Calculated properties

gaseous WCl(OH), name: chloro(hydroxo)tungsten by G0W0@ωB97X-D3(BJ)//ωB97X-D3(BJ) (remark: not checked against measurements; a ground state's spin is unsure) -> binding energy of occupied level 1, counted from the highest, with levels of like energy grouped 7.1 eV, binding energy of occupied level 2, counted from the highest, with levels of like energy grouped 8.6 eV, binding energy of occupied level 3, counted from the highest, with levels of like energy grouped 8.6 eV, binding energy of occupied level 4, counted from the highest, with levels of like energy grouped 12.4 eV, binding energy of occupied level 5, counted from the highest, with levels of like energy grouped 13.4 eV, binding energy of occupied level 6, counted from the highest, with levels of like energy grouped 13.9 eV
parallel-aligned GaSe homobilayer with AbbA-BccB stacking order, biaxial strain of +4%, stacking sequence read from the bottom up, capital letters denote anions by rev-vdW-DF2 with spin-orbit coupling (remark: not checked against measurements) -> V_top − V_bottom (mean electrostatic potential at each layer's atoms) -15.2 mV
isolated W adatom on Ru(0001) with 25% Zr in the top layer by RPBE (remark: the same calculation in r2SCAN+rVV10 missed its lab check on metal adatoms; the added element's arrangement is assumed) -> adsorption energy relative to the free atom (negative = bound) -6.886 eV
amorphous In-Ga-Zn oxide (In:Ga:Zn = 1:4:1), O atom (neighbours Ga at 1.81 Å (which has 4 O), Ga at 1.92 Å (6 O), Ga at 1.94 Å (5 O)), defect-free, quenched sample 4 by LAK ΔSCF on r²SCAN geometries (remark: not checked against measurements; a learned potential made the glass) -> O 1s core-level binding energy shift relative to the O average in the defect-free film 0.15 eV
monoclinic gallia, potassium dopant on a gallium site (K(Ga)), charge +1, spin 3/2, on the Ga site with 4 O at a mean 1.84 Å, about C1 symmetry, nucleus: Ga with 6 O at 1.93 to 2.09 Å, 1.98 Å from the atom with the most spin by PBEsol on HSE06 geometries (remark: a lower, rearranged state exists; the isotropic part lacks core polarization) -> ⁶⁹Ga isotropic hyperfine coupling -28.0 MHz, dipolar hyperfine coupling T(⁶⁹Ga) (A∥ = A_iso + 2T) 0.12 MHz
an O vacancy with 2 N in place of 2 O beside it near the interface of orthorhombic Hf0.5Zr0.5O2(100) on amorphous Al2O3, 0.0 Å into the amorphous Al2O3 from interface 1 by r2SCAN meta-GGA (remark: one site in one model; a metastable level in HSE06; the glass itself may hold the carrier; involves a charge at which two N have bonded as N2 or its anion; the defect moves or rebonds away from this site; a nearby site is lower; a lower state of another sort isn't counted; includes a wider rearrangement of the stack; its depth differs with its charge; the same calculation in HSE06 missed its lab check) -> ε(+6/+5) above the valence band of orthorhombic-phase Hf0.5Zr0.5O2 0.57 eV
hydroxylated HfO2 (monoclinic) (-111), 2.3 terminal + 2.3 bridging OH/nm^2, reaction O-H* + Sb(OEt)3 → O-Sb(OEt)2* + EtOH (first ligand exchange), surface cell area 1.31 nm² by r²SCAN+rVV10 (remark: this method missed its lab check on barriers; crowded by its periodic images; other bonds change too; the saddle may be that of another motion) -> Ea (relative to the adsorbed state) 0.54 eV, energy of the transition state above the separated reactants -1.96 eV, reverse barrier from the adsorbed products 0.30 eV
pristine Al(111), ordered monolayer of the phosphonic acid C11H26NO3P (R-PO(OH)2 → RPO3H* + ½ H2, R = 11-aminoundecyl), surface density 3.63 molecules per nm², 1 in each cell by BEEF-vdW on rev-vdW-DF2 geometries (remark: not checked against measurements) -> work function of the surface without the monolayer 4.29 eV
anatase (titania), chromium dopant on a titanium site (Cr(Ti)), charge -1, spin 3/2, about D2d symmetry, nucleus: O with 2 Ti at 1.90 to 1.91 Å and 1 Cr at 1.98 Å, 1.98 Å from the atom with the most spin, mean of 2 alike by HSE06 hybrid DFT -> isotropic ¹⁷O hyperfine constant A_iso 1.61 MHz, anisotropic part b of the ¹⁷O hyperfine interaction (A∥ = a_iso + 2b) 1.26 MHz, nuclear quadrupole coupling constant of ¹⁷O 2.02 MHz, EFG asymmetry parameter η 0.09, Voronoi spin population of the atom 0.016 electrons, s-orbital spin population in the atom's PAW sphere -0.001 electrons
AuAl2 (purple gold) (space group Fm-3m), solute Re atoms, rich limits from the elemental reference phases or the onset of spontaneous vacancy formation, neglecting secondary compound phases by r2SCAN meta-GGA (remark: this method missed its lab check; this route is in doubt) -> Au-rich equilibrium activation enthalpy of diffusion via V_Al, with its most stable site as the zero of energy 2.49 eV, Q (V_Al mechanism, equilibrium, Al-rich, from the most stable site) 5.40 eV
reaction HfCp(NH)Cl3* → HfCp(NH)Cl2* + Cl* on Hf/N-terminated HfN(100) by rev-vdW-DF2 (remark: the saddle has no imaginary mode on a rigid slab) -> Hf-Cl bond length in the transition state (breaking bond) 4.14 Å, net Bader charge of the adsorbate at the transition state -1.56 e, change in forward activation energy on including zero-point energy -0.01 eV
InGaZnO4 (indium gallium zinc oxide) (space group P2/m), zinc–vacancy defect pair (Zn(Ga)–V(Ga)), cation-ordered cell, M = 0 μB at charge -2, M = 1 μB at charge -3, metastable structure in charge state -2 by r2SCAN meta-GGA (remark: one charge is never the lowest (negative U); may be a broken-symmetry spin state; the pair isn't bound at some charges; such values missed their lab check) -> reorganisation energy λ for q = -2, starting at the q = -3 equilibrium geometry 0.40 eV, S (q = -2, from the q = -3 geometry) 8.8, effective phonon energy ħΩ in charge state -2, along the -2/-3 configuration coordinate 28 meV, reorganisation energy λ for q = -3, starting at the q = -2 equilibrium geometry 0.44 eV, S (q = -3, from the q = -2 geometry) 9.5, effective phonon energy ħΩ in charge state -3, along the -2/-3 configuration coordinate 30 meV
Mg diffusion along the Σ11 [1-10] symmetric tilt boundary with a (113) boundary plane in fcc Cu by DFT (PBEsol) (remark: the same calculation in r2SCAN missed its lab check) -> activation energy for diffusion along [1-10] (including any defect formation energy) 1.45 eV, activation energy for diffusion along [33-2] (including any defect formation energy) 1.81 eV, minimum activation energy over directions, referenced to bulk diffusion -0.43 eV, activation enthalpy of s·δ·Dgb relative to volume diffusion, lowest-energy direction -0.68 eV
3C-carborundum, arsenic interstitial (As(i)), q = +1, 2 unpaired spins by r²SCAN + T-matrix (remark: not checked against measurements; the defect's scattering is probably a little low; a charged defect's resonance can depend on the cell's size; leaves out scattering by the defect's spin or reorientation) -> first (lowest) phonon-scattering resonance frequency, from phase shifts, whether sharp or broad 4.8 THz
bare Mo(110), surface Mo atom (bonded to H and 10 Mo, and to 2 C of the adsorbate; 0.1 Å above the adsorbate-free surface's top heavy atom) beside intact adsorbed (2,4-dimethylpentadienyl)(ethylcyclopentadienyl)ruthenium, coverage 0.89 per nm² by r²SCAN ΔSCF on r²SCAN+rVV10 geometries (remark: its lab check passed, but had no case like this; partly dissociated, with a bond stretched by over 18%) -> EB(Mo 3d5/2) (EF = 0, calibrated to one experimental line) 227.91 eV, XPS chemical shift of Mo 3d5/2 from the substrate component 0.02 eV, initial-state contribution to the Mo 3d5/2 core-level shift relative to the substrate peak 0.19 eV, Mo 3d5/2 XPS shift due to final-state effects, measured from the substrate's own peak -0.17 eV
Zn2SnO4 (P4122) doped with 1.5×10^21 cm^-3 Ge on Sn sites (12.5% substitution), neutral dopants in a periodic supercell, undoped r2SCAN lattice parameters, without SOC by r2SCAN meta-GGA (remark: not checked against measurements) -> rms electron–defect scattering matrix element of the dopant multiplied by supercell volume Ω, for q = 0.81 Å⁻¹ at 1.69 eV from the conduction band edge 12 eV Å³
reaction of HBr with AlCl2(H2O)–PH2 (model compound for AlP) that cleaves the Al–P linkage in aqueous solution, microsolvated by 3 additional H2O, c(preassociated etchant) = 1 mol/L, entering ligand first adds to the metal center by LC-ωPBE-D3(BJ)/SMD//B3LYP-D4 (remark: this method missed its lab check; includes the metal's uptake of water; the metal may hold too few waters) -> Gibbs free energy of the product complex relative to the separated reactants at 25 °C -77.0 kJ/mol
Ge(110) surface with each top-layer Ge bonded to one H, after 1.5 O/nm² are adsorbed, removal of one surface atom as Ge(g), surface unit cell of 1.36 nm² by rev-vdW-DF2//r²SCAN+rVV10 (remark: not checked against measurements; an upper bound) -> minimum removal energy over the sites sampled, any ligands coming from the surface 5.23 eV
diamond (111) face with all top-layer carbon atoms singly terminated by hydrogen, band of the torsion of CH3 bonded to N (the higher in wavenumber of 2 such; 3 modes per cell) at the reacting site after the step C-H* + Hf(NMe2)4 → C-Hf(NMe2)3* + HNMe2, 0.9 nm² supercell by DFT (PBEsol) (remark: not checked against measurements; the product may have lower forms; rough, from few k-points) -> infrared band strength per cell, summed over the two in-plane axes 29 km/mol
bare (100) face of TiN, surface Ti atom (bonded to 5 N, and to Si of the adsorbate; 0.1 Å below the adsorbate-free surface's top heavy atom) beside reacted SiMeCl3 (split into CH3Cl2Si (on Ti) and Cl (on Ti)), surface coverage 0.86 nm⁻² by PBEsol ΔSCF on r²SCAN+rVV10 geometries (remark: its lab check passed, but had no case like this; other products may be lower) -> XPS chemical shift of Ti 2p3/2 from the substrate component -0.03 eV
hydroxylated α-cristobalite SiO2(101) (single silanols, 4.9 OH/nm²), band of the rock of CH3 bonded to Al (mixed with the motion of the slab's own bonds; the higher in wavenumber of 2 such; 2 modes per cell) at the reacting site after the step Hf-O-H* + AlMe3 → Hf-O-AlMe2* + CH4 (earlier: HfCl4 binds at O-H and loses Cl as HCl, then H2O replaces the grafted group's Cl with OH, releasing HCl (three times)), 1.6 nm² supercell by r²SCAN+rVV10 (remark: such values missed their lab check in r2SCAN+rVV10; the product may have lower forms; less sure, as it couples to atoms that were held) -> intensity-weighted band center in the harmonic approximation 718 cm⁻¹
gas-phase reaction Zn(C2H5)2 + H2O2 → Zn(C2H5)(OOH) + C2H6 by r²SCAN-D4//ωB97X-D3(BJ) -> ΔH of reaction at 298 K -87.5 kJ/mol
single Ti adatom on monolayer h-BN under 1.5% of biaxial tension by r²SCAN+rVV10 (remark: this method missed its lab check on barriers) -> adatom migration barrier for hopping in the most favorable direction 0.215 eV
silicon adatom on palladium (111) by r²SCAN+rVV10 (remark: not checked against measurements; the slab's magnetism may be an artefact) -> adsorption energy relative to the free atom (negative = bound) -6.170 eV
OsAl (space group Pm-3m), Ti migration by the vacancy mechanism, on Al's site, paired with a vacancy of Al by r2SCAN meta-GGA (remark: this method missed its lab check) -> activation energy of diffusion at a fixed vacancy concentration 4.60 eV
hexagonal germanium oxide, hafnium–silicon defect pair (Hf(Ge)–Si(Ge)), charge 0, C1 symmetry, local vibrational mode: the 8th highest of 9, in a phonon gap by r2SCAN meta-GGA (remark: its lab check passed, but had no case like this) -> ²⁸Si→³⁰Si isotope shift of the harmonic frequency for the defect's Si atom -1.4 cm⁻¹
attack by H2O2, with retention of its O–O bond, that ruptures the Sc–O bond of a Sc(OH)F(H2O)-OSc(OH)2(H2O) cluster representing Sc2O3 in aqueous medium, explicit solvation by 3 further H2O, 1 mol dm⁻³ etchant, mechanism in which the metal first coordinates the new ligand by r²SCAN-D4/SMD//B3LYP-D4 (remark: this method missed its lab check; in ωB97M-V/SMD it lies below a neighboring minimum, so is no barrier from that side; includes the metal's uptake of water; the metal may hold too few waters; forms with a further bridge, which can be much lower, were left out) -> Gibbs energy ΔG of transition state 2 (transfer of hydrogen) relative to the infinitely separated reactants at 25 °C -93.9 kJ/mol
Ir(acac)(CO)2_ad → Ir(CH3C(O)CC(CH3)O)(CO)2_ad + H_ad on iridium (211) bearing 6.6 preadsorbed CH3 per nm², 1.82 nm² cell, acac: acetylacetonate by r²SCAN+rVV10//rev-vdW-DF2 (remark: the same calculation in rev-vdW-DF2 missed its lab check on clean surfaces' barriers) -> activation barrier relative to the adsorbed reactant 0.05 eV, saddle-point energy with respect to the gaseous reactant -2.14 eV, ETS(covered) − ETS(clean), both relative to the gas phase 1.85 eV
hydroxylated hexagonal La2O3(0001) surface at a coverage of 10.0 OH nm⁻², O atom (in C3H8AlO2; bonded to H and Al; accepting an H bond from O) of the adsorbed product of the step O-AlMe(OiPr)* + H2O → O-Al(OH)(OiPr)* + CH4 (earlier: AlMe2(OiPr) monomer binds at O-H and loses Me as CH4), surface coverage 0.83 nm⁻² by HSE06 ΔSCF on r²SCAN+rVV10 geometries (remark: not checked against measurements; one of several forms of this termination; the surface is metastable, as it has a lower form; the product may have lower forms; a little less sure, as it converged slowly) -> ΔEB(O 1s) relative to O bound to 2 H in H2O(g) -4.16 eV
cubic Y2O3 (space group Ia-3), Ca on Y's site next to Ge on Y's site, charge 0, on the Y site with 6 O at 2.25 to 2.33 Å, atom: Ca with 6 O at 2.27 to 2.62 Å, part of the defect by HSE06 ΔSCF on r²SCAN geometries (remark: such values missed their lab check, which had only other elements) -> Ca 2p core-level binding energy shift relative to substitutional Ca on the Y site in charge state -1 0.50 eV
lateral Co diffusion within the coincidence-lattice interface of Cu(111) on Ti-terminated TiN(111), 4:3 coincidence cell, rotation angle 30°, TiN strained by -2.4% and -2.4% by r2SCAN meta-GGA (remark: this method missed its lab check; an idealized interface) -> solute segregation energy from the preferred site in bulk copper (negative for binding) -0.21 eV
Ru-Ti compound RuTi (space group Pm-3m), solute Sn atoms, rich limits from the elemental reference phases or the onset of spontaneous vacancy formation, neglecting secondary compound phases by optB86b-vdW on r²SCAN geometries (remark: the same calculation in r2SCAN missed its lab check; this route is in doubt) -> Q (V_Ru mechanism, equilibrium, Ru-rich, from the most stable site) 9.09 eV, Ru-rich equilibrium activation enthalpy of diffusion via V_Ti, with its most stable site as the zero of energy 4.46 eV, Ti-rich equilibrium activation enthalpy of diffusion via V_Ru, with its most stable site as the zero of energy 5.04 eV, Q (V_Ti mechanism, equilibrium, Ti-rich, from the most stable site) 6.52 eV